First-principles data

HSE06 run on anatase titania (space group No. 141), O vacancy defect complexed with an Al-on-Ti substitution, charge +2, spin 1/2, about C1 symmetry, nucleus: O with 3 Ti at 2.05 to 2.23 Å, with the most spin (remark: the defect's images may have set the spin's place) finished: l = 1 component of the spin population in the atom's PAW sphere = 0.701 electrons
HSE06 run on monoclinic zirconium oxide (space group No. 14), Ge-on-Zr substitution, charge -1, spin 1/2, about C1 symmetry, nucleus: O with 1 Ge at 1.84 Å and 2 Zr at 2.07 to 2.17 Å, 1.84 Å from the atom with the most spin (remark: this charge is never the stable one) finished: l = 1 component of the spin population in the atom's PAW sphere = 0.063 electrons
HSE06 run on beta-gallia, Cu-on-Ga substitution, charge 0, spin 1, on the Ga site with 6 O at a mean 2.00 Å, about Cs symmetry, nucleus: O with 2 Ga at 1.84 to 1.94 Å and 1 Cu at 1.97 Å, 1.97 Å from the atom with the most spin, mean of 2 alike finished: l = 1 component of the spin population in the atom's PAW sphere = 0.149 electrons
HSE06 run on ordered Hf0.5Zr0.5O2 (space group No. 7), Ge-on-Hf substitution, polar orthorhombic phase, Hf and Zr in alternate (001) planes, charge -1, spin 1/2, about C1 symmetry, nucleus: O with 2 Zr at 2.12 to 2.19 Å, 1 Hf at 2.20 Å and 1 Ge at 2.31 Å, 2.31 Å from the atom with the most spin (remark: this charge is never the stable one) finished: l = 1 component of the spin population in the atom's PAW sphere = 0.065 electrons
HSE06 run on α-aluminium oxide, H interstitial complexed with a Mg-on-Al substitution, charge +1, spin 1/2, about C1 symmetry, nucleus: O with 3 Al at 1.88 to 1.99 Å, with the most spin (remark: this charge is never the stable one) finished: l = 1 component of the spin population in the atom's PAW sphere = 0.642 electrons
HSE06 run on bixbyite indium sesquioxide, Na-on-In substitution, charge -1, spin 1/2, on the In site with 6 O at a mean 2.18 Å, about C1 symmetry, nucleus: O with 4 In at 2.17 to 2.24 Å, 2.68 Å from the atom with the most spin (remark: this charge is never the stable one) finished: l = 1 component of the spin population in the atom's PAW sphere = 0.060 electrons
HSE06 run on wurtzite AlN (space group P63mc), Si on N's site, charge +2, spin 3/2, about C3v symmetry, nucleus: N with 4 Al at 1.84 to 1.90 Å, 3.39 Å from the atom with the most spin, mean of 3 alike finished: l = 1 component of the spin population in the atom's PAW sphere = 0.029 electrons
HSE06 run on monoclinic hafnium dioxide (space group No. 14), B interstitial, charge +2, spin 1/2, about C1 symmetry, nucleus: O with 4 Hf at 2.11 to 2.26 Å, 3.01 Å from the atom with the most spin (remark: this charge is never the stable one) finished: l = 1 component of the spin population in the atom's PAW sphere = 0.030 electrons
HSE06 run on gallium(III) nitride (GaN), N vacancy defect complexed with a Fe-on-Ga substitution, charge 0, spin 2, about Cs symmetry, nucleus: N with 3 Ga at 1.92 to 1.95 Å and 1 Fe at 1.99 Å, 1.99 Å from the atom with the most spin finished: l = 1 component of the spin population in the atom's PAW sphere = 0.038 electrons
HSE06 run on alpha-quartz silicon dioxide, Cu interstitial complexed with a C-on-O substitution, charge 0, spin 1/2, about C1 symmetry, nucleus: O with 2 Si at 1.60 to 1.63 Å, 2.77 Å from the atom with the most spin finished: l = 1 component of the spin population in the atom's PAW sphere = 0.016 electrons
HSE06 run on hexagonal La2O3 (space group P-3m1), interstitial H next to interstitial H, charge -1, spin 1/2, about C2 symmetry, nucleus: O with 4 La at 2.30 to 2.43 Å and 2 H at 2.46 to 2.55 Å, 2.46 Å from the atom with the most spin, mean of 2 alike (remark: this charge is never the stable one) finished: l = 1 component of the spin population in the atom's PAW sphere = 0.047 electrons
HSE06 run on β-silicon nitride, O-on-N substitution, charge -2, spin 1/2, on the N site with 3 Si at a mean 1.74 Å, about C1 symmetry, nucleus: N with 3 Si at 1.73 to 1.78 Å, 1.78 Å from the atom with the most spin (remark: this charge is never the stable one) finished: l = 1 component of the spin population in the atom's PAW sphere = 0.024 electrons
HSE06 run on MgO (space group Fm-3m), vacancy of O, charge +1, spin 1/2, about Oh symmetry, nucleus: O with 6 Mg at 2.08 to 2.14 Å, 2.08 Å from the atom with the most spin, mean of 12 alike finished: l = 1 component of the spin population in the atom's PAW sphere = 0.013 electrons
HSE06 run on IGZO (InGaZnO4) (space group No. 10), interstitial O complexed with an Al-on-Ga substitution, Ga and Zn ordered in rows, charge +1, spin 1/2, about Cs symmetry, nucleus: O with 1 Zn at 2.00 Å and 3 In at 2.15 to 2.18 Å, 3.77 Å from the atom with the most spin, mean of 2 alike finished: l = 1 component of the spin population in the atom's PAW sphere = 0.025 electrons
HSE06 run on rutile germanium oxide (space group No. 136), Al-on-Ge substitution, charge 0, spin 1/2, about Cs symmetry, nucleus: O with 2 Ge at 1.85 to 1.87 Å and 1 Al at 1.91 Å, 2.66 Å from the atom with the most spin, mean of 2 alike finished: l = 1 component of the spin population in the atom's PAW sphere = 0.032 electrons
HSE06 run on HfSiO4 (space group I41/amd), P on Si's site, charge -2, spin 1/2, about C1 symmetry, nucleus: O with 1 P at 1.68 Å and 2 Hf at 2.09 to 2.19 Å, 1.68 Å from the atom with the most spin (remark: this charge is never the stable one) finished: l = 1 component of the spin population in the atom's PAW sphere = 0.076 electrons
HSE06 run on sinoite (disilicon dinitride oxide), Zn-on-Si substitution, charge -1, spin 1/2, about C1 symmetry, nucleus: N with 3 Si at 1.72 to 1.73 Å, 2.72 Å from the atom with the most spin finished: l = 1 component of the spin population in the atom's PAW sphere = 0.034 electrons